{"compound": "α-cristobalite SiO2(101) surface with 4.9 single silanols/nm²", "system": "etch step (*CH2)Si(CH3)3 + HF(g) + NH3(g) → *CH3 + NH3(g) + SiF(CH3)3(g) (HF breaking the last Si-C back bond, with NH3 as the proton's relay), A_cell = 1.63 nm²", "method": "HSE06-D3(BJ)//r²SCAN+rVV10 with a ωB97M-V cluster correction", "remark": "r2SCAN+rVV10 missed its lab check on barriers; a barrierless path may exist; the saddle covers only part of the step", "reaction barrier measured from the adsorbed initial state [eV]": 2.02, "TS energy relative to isolated reactants [eV]": 0.57, "reverse barrier from the adsorbed products [eV]": 2.74}
{"compound": "bare TiO2(110) in the rutile structure", "system": "ordered monolayer of the phosphonic acid C12H11O3P (R-PO(OH)2 → RPO3H* + H*, R = biphenyl-4-yl, H* on a surface anion), 5.23 molecules per square nanometre, with 2 in the computational cell", "method": "r²SCAN+rVV10 on rev-vdW-DF2 geometries", "remark": "this kind of calculation missed its lab check; sensitive to the slab's thickness; such changes were mostly too negative; not every molecule is bonded to the surface; protons moved, so the layer isn't quite the equation's product", "change in work function after coating, taken as the vacuum-level step with band bending neglected [eV]": -1.80}